1. tetragonal Al4Sc5La in P4/mmm, tetragonal: r2SCAN electronic density of states near the Fermi level (within about 0.2 eV) 0.531 states/eV per atom
2. cubic AlTa in P213, cubic, using the TaSi cell parameters: LDA electronic density of states near the Fermi level (within about 0.2 eV) 0.726 states/eV per atom
3. tetragonal Rh2WMg in P4/mmm, tetragonal, (100)-plane biaxial strain: +4.5%, cell clamped out of plane: TASK electronic density of states near the Fermi level (within about 0.2 eV) 0.638 states/eV per atom, ⟨vF⟩ 4.971 10⁵ m/s
4. orthorhombic Nb3WTa2 in Amm2, orthorhombic: r2SCAN electronic density of states near the Fermi level (within about 0.2 eV) 1.127 states/eV per atom, directionally averaged bare plasma frequency 7.331 eV, ρ × λ (directional average) 5.628 10⁻¹⁶ Ω m²
5. L10 CuAu, uniaxial strain ε = -1% along [100]: LDA electronic density of states near the Fermi level (within about 0.2 eV) 0.256 states/eV per atom, ⟨vF⟩ 11.09 10⁵ m/s
6. BaGeN in R-3m: LDA electronic density of states near the Fermi level (within about 0.2 eV) 0.951 states/eV per atom
7. Nb3IrPt2 in P4/mmm: HSE06 electronic density of states near the Fermi level (within about 0.2 eV) 0.544 states/eV per atom
8. Au2NiGa in P4/mmm: PBEsol+SOC electronic density of states near the Fermi level (within about 0.2 eV) 0.477 states/eV per atom
9. TaIr2Ni in P4/mmm: r2SCAN electronic density of states near the Fermi level (within about 0.2 eV) 0.768 states/eV per atom, ⟨vF⟩ 2.971 10⁵ m/s
10. orthorhombic ZnAuPt2 in Pmm2, orthorhombic, using the Pt2CuZn cell parameters: WC electronic density of states near the Fermi level (within about 0.2 eV) 0.420 states/eV per atom, ⟨vF⟩ 6.185 10⁵ m/s
11. YPt2Al3 in P6/mmm: HSE06 electronic density of states near the Fermi level (within about 0.2 eV) 0.351 states/eV per atom
12. tetragonal Au6PdLi in I4/mmm, tetragonal: TM electronic density of states near the Fermi level (within about 0.2 eV) 0.336 states/eV per atom
13. trigonal Al3BP3Sb in P3m1, trigonal: LDA electronic density of states near the Fermi level (within about 0.2 eV) 0.148 states/eV per atom
14. Zr8In in I4/mmm, on the lattice of Ti8In: r2SCAN electronic density of states near the Fermi level (within about 0.2 eV) 0.769 states/eV per atom
15. HfNiSi in I4/mmm: HSEsol+SOC electronic density of states near the Fermi level (within about 0.2 eV) 0.427 states/eV per atom
16. trigonal HgPb2SSe2 in P3m1, trigonal, using the Cd2HgSSe2 cell parameters: PBEsol (remark: doubtful: a control may not isolate what it is meant to, or may not be quite as described) electronic density of states near the Fermi level (within about 0.2 eV) 0.263 states/eV per atom